| Formula | Symmetry | Case | Method | Result |
|---|---|---|---|---|
| ReVSTe₃ | P3m1, #156 | at 2 GPa | rev-vdW-DF2 | density of electronic states g(E) within roughly 0.2 eV on either side of the Fermi level 0.933 states/eV per atom |
| dihafnium sulfide (Hf₂S) | P6₃/mmc, #194 | +1.5% biaxial strain in the (11-20) plane | r2SCAN meta-GGA | density of electronic states g(E) within roughly 0.2 eV on either side of the Fermi level 0.406 states/eV per atom |
| CoCrAs | P4/nmm, #129 | +4.5% biaxial strain in the (001) plane | r2SCAN+rVV10 | density of electronic states g(E) within roughly 0.2 eV on either side of the Fermi level 0.581 states/eV per atom; degree of spin polarisation around EF 9.59 %; largest on-site spin moment 3.020 Bohr magnetons |
| titanium aluminide (TiAl) | P6̄m2, #187 | -3% biaxial strain in the (0001) plane, other dimensions held | DFT (PBEsol) | density of electronic states g(E) within roughly 0.2 eV on either side of the Fermi level 1.073 states/eV per atom; mean magnitude of the group velocity on the Fermi surface 3.249 10⁵ m/s; ⟨σ∥⟩ (tension positive) -8.739 GPa |
| HfZrSn2Te8 | - | sheet | WC | density of electronic states g(E) within roughly 0.2 eV on either side of the Fermi level 0.391 states/eV per atom |
| fluorite-type PtSn2 | Fm-3m | - | DFT (PBE) | density of electronic states g(E) within roughly 0.2 eV on either side of the Fermi level 0.354 states/eV per atom; mean magnitude of the group velocity on the Fermi surface 9.098 10⁵ m/s; VRH shear modulus G 24.41 GPa; modulus of elasticity (Hill average) 67.27 GPa; elastic tensor component C11 132.2 GPa; elastic tensor component C12 71.54 GPa |
| IrPd | R3̄m, #166 | -2.4% biaxial strain in the (0001) plane | PW91 | density of electronic states g(E) within roughly 0.2 eV on either side of the Fermi level 1.253 states/eV per atom; mean magnitude of the group velocity on the Fermi surface 4.038 10⁵ m/s |
| Fe3Pt2Pd3 | P-4m2 | on the lattice of Fe3Pt2Ni3 | DFT (PBE) | density of electronic states g(E) within roughly 0.2 eV on either side of the Fermi level 0.867 states/eV per atom; degree of spin polarisation around EF -39.82 %; largest on-site spin moment 2.841 Bohr magnetons |
| NiPdSi₂ | Pmn2₁, #31 | - | DFT (PBEsol) | density of electronic states g(E) within roughly 0.2 eV on either side of the Fermi level 0.291 states/eV per atom; VRH shear modulus G 67.77 GPa; modulus of elasticity (Hill average) 179.6 GPa |
| BiIn₂F | P4/nmm, #129 | -2.4% biaxial strain in the (001) plane | r2SCAN+rVV10 | density of electronic states g(E) within roughly 0.2 eV on either side of the Fermi level 0.242 states/eV per atom |
| VGeSn | Fdd2, #43 | - | r2SCAN meta-GGA | density of electronic states g(E) within roughly 0.2 eV on either side of the Fermi level 0.277 states/eV per atom; degree of spin polarisation around EF -12.50 %; largest on-site spin moment 1.092 Bohr magnetons |
| Co3Pd | P-6m2 | on the lattice of Co3Cu | DFT (PBE) | density of electronic states g(E) within roughly 0.2 eV on either side of the Fermi level 0.950 states/eV per atom; mean magnitude of the group velocity on the Fermi surface 3.174 10⁵ m/s; degree of spin polarisation around EF -64.64 %; largest on-site spin moment 1.691 Bohr magnetons; ħω_p (directional average) 6.170 eV; free-carrier plasma energy in the ab plane 6.558 eV |